First-principles data

compound & system & method & remark & result \\
\hline
bare α-Al2O3 (0001) substrate & Co atom (bonded to 5 C and Co, and to Al of the surface) of intact adsorbed dicobalt hexacarbonyl tert-butylacetylene, 0.73 nm⁻² coverage & r2SCAN ΔSCF on r2SCAN+rVV10 geometries & not checked against measurements; a bond of the surface opens; less sure, as electrons probably drifted into a level that the hole pulls down; less sure for a transition metal in a compound & core-level Co 2p3/2 binding-energy shift (relative to Co bonded to 5 C and Co in gaseous CCTBA) 0.12 eV; final-state (screening) part of the Co 2p3/2 shift (relative to Co bonded to 5 C and Co in gaseous CCTBA) -0.80 eV \\
Br-covered ZrN(100) at a coverage of 7.2 Br atoms/nm², starting from the clean surface & 0.84 nm² slab cell & r2SCAN+rVV10 & from a provisional projection & mean ICOHP of the intact Zr–N back bonds before modification, for surface Zr bonded to 1 Br of the added atoms -3.68 eV; bond-averaged ICOHP for intact back bonds from surface Zr with 1 added Br to neighboring N, after modification -3.40 eV \\